DFT results

1. TiHfGe2O8 (space group I-4m2): r2SCAN meta-GGA calculated energy band gap 3.07 eV
2. SiGe (space group Pmma), +2.4% biaxial strain in the (100) plane, other dimensions held: GGA-PBEsol (remark: doubtful: the gap is so narrow that the bands may be crossed or inverted) calculated energy band gap 0.12 eV; vs expt.: Si0.5Ge0.5 (alloy, amorphous): optical gap = 1.43 eV (film, hydrogenated a-Si,Ge:H, about 50 at.% Ge, magnetron sputtered, Tauc plot)
3. BiMgYSb (space group P4/nmm): GGA-PBEsol calculated energy band gap 0.00 eV
4. rutile hafnium dioxide, +2% uniaxial strain along [110]: HSE06@PBE calculated energy band gap 5.75 eV; vs expt.: unstrained HfO2 (phase not stated): band gap = 5.8 eV (approximate value)